| formula | space group | functional | result |
|---|---|---|---|
| orthorhombic Y$_2$Al$_2$Ge | Cmcm | r2SCAN | average Bader volume of Y 17.5 Å³; average Bader volume of Al 20.3 Å³; average Bader volume of Ge 33.8 Å³ |
| tetragonal SrMgAu$_2$Zn | I$\bar{4}$m2 | r2SCAN | average Bader volume of Sr 19.3 Å³; average Bader volume of Mg 6.9 Å³; average Bader volume of Au 33.3 Å³; average Bader volume of Zn 18.6 Å³ |
| monoclinic InSCl | P2$_1$/c | r²SCAN+rVV10 | average Bader volume of In 15.2 Å³; average Bader volume of S 29.1 Å³; average Bader volume of Cl 29.0 Å³ |
| Ba2Pd6SnGe | C2/m | r2SCAN | average Bader volume of Ba 27.0 Å³; average Bader volume of Pd 22.4 Å³; average Bader volume of Sn 23.3 Å³; average Bader volume of Ge 17.7 Å³ |
| orthorhombic Ta$_6$Fe$_5$Ru | Cmmm | r2SCAN | average Bader volume of Ta 14.5 Å³; average Bader volume of Fe 13.9 Å³; average Bader volume of Ru 18.7 Å³ |
| orthorhombic NaAg$_4$Br$_6$ | Amm2 | r²SCAN+rVV10 | average Bader volume of Na 8.8 Å³; average Bader volume of Ag 19.1 Å³; average Bader volume of Br 31.5 Å³ |
| monoclinic SrLaZnRuO$_6$ | Pc | r2SCAN | average Bader volume of Sr 15.4 Å³; average Bader volume of La 17.7 Å³; average Bader volume of Zn 8.3 Å³; average Bader volume of Ru 9.6 Å³; average Bader volume of O 12.1 Å³ |
| orthorhombic Sc$_2$Ru$_3$Ga$_3$ | Pmmm | r2SCAN | average Bader volume of Sc 9.6 Å³; average Bader volume of Ru 19.3 Å³; average Bader volume of Ga 15.1 Å³ |
| tetragonal La$_5$BiTe$_4$ | I4/mmm | r²SCAN+rVV10 | average Bader volume of La 24.9 Å³; average Bader volume of Bi 45.4 Å³; average Bader volume of Te 43.1 Å³ |
| tetragonal CaRuIn$_5$ | P4/mmm | r2SCAN | average Bader volume of Ca 14.1 Å³; average Bader volume of Ru 22.1 Å³; average Bader volume of In 25.4 Å³ |
| tetragonal Zr$_2$In$_3$ | P4/m | r2SCAN | average Bader volume of Zr 18.2 Å³; average Bader volume of In 24.8 Å³ |
| monoclinic MnAu$_6$In | C2/m | r2SCAN | average Bader volume of Mn 11.2 Å³; average Bader volume of Au 19.2 Å³; average Bader volume of In 15.3 Å³ |